Calculated properties

We ran HSE06+BSE on wurtzite AlN (applied [0001]–[11-20] shear of +2.25%) and found that its n at 589 nm including e–h interaction is 2.211. Experiment gives unstrained AlN (P63mc) a refractive index of 2.1 (infrared).